r2SCAN+rVV10 gives Ca2La3Sb3 (P63/mcm) a net magnetic moment of 0.2 μB/atom.
r²SCAN gives Sr2CaSn2 (P4/mbm) a net magnetic moment of 0.1 μB/atom.